Computed values

Within r2SCAN + SOC, sodalite-type Ca₄Al₆O₁₂S (I-43m) is found to have a spin-orbit split-off energy of 0.057 eV, a VB spin splitting of 0.00 meV and a conduction-band spin splitting of 0.00 meV.
Within r2SCAN + SOC, Lu2Sn2O7 (Fd-3m) is found to have a spin-orbit split-off energy of 0.024 eV, a VB spin splitting of 0.00 meV, a spin-splitting coefficient αVB of 0.00 eV Å, a conduction-band spin splitting of 0.00 meV and a spin-splitting parameter α of the conduction band of 0.00 eV Å.
Within r2SCAN + SOC, NaLiCu₂I₄ (I-42m) is found to have a spin-orbit split-off energy of 0.28 eV, a VB spin splitting of 0.00 meV, a spin-splitting coefficient αVB of 0.13 eV Å and a conduction-band spin splitting of 0.00 meV.
Within r2SCAN + SOC, Fr3CoH6 (Fm-3m) is found to have a spin-orbit split-off energy of 0.054 eV, a VB spin splitting of 0.00 meV, a spin-splitting coefficient αVB of 0.00 eV Å, a conduction-band spin splitting of 0.00 meV and a spin-splitting parameter α of the conduction band of 0.00 eV Å.
Within r2SCAN + SOC, barium hexafluorostannate (R-3) is found to have a spin-orbit split-off energy of 0.059 eV, a VB spin splitting of 0.00 meV, a spin-splitting coefficient αVB of 0.00 eV Å, a conduction-band spin splitting of 0.00 meV and a spin-splitting parameter α of the conduction band of 0.00 eV Å.
C₁₂H₂₄INaO₆ (R-3) was studied in r2SCAN + SOC, where its spin-orbit split-off energy equals 0.84 eV, its VB spin splitting equals 0.00 meV, its spin-splitting coefficient αVB equals 0.00 eV Å, its conduction-band spin splitting equals 0.00 meV and its spin-splitting parameter α of the conduction band equals 0.00 eV Å.
Ag₂MgSnTe₄ (I-4) was studied in r2SCAN + SOC, where its spin-orbit split-off energy equals 0.63 eV, its VB spin splitting equals 2 meV, its spin-splitting coefficient αVB equals 0.17 eV Å, its conduction-band spin splitting equals 0.00 meV and its spin-splitting parameter α of the conduction band equals 0.09 eV Å.
CsLuSe₂ (R-3m) was studied in r2SCAN + SOC, where its spin-orbit split-off energy equals 0.43 eV, its VB spin splitting equals 0.00 meV, its spin-splitting coefficient αVB equals 0.00 eV Å, its conduction-band spin splitting equals 0.00 meV and its spin-splitting parameter α of the conduction band equals 0.00 eV Å.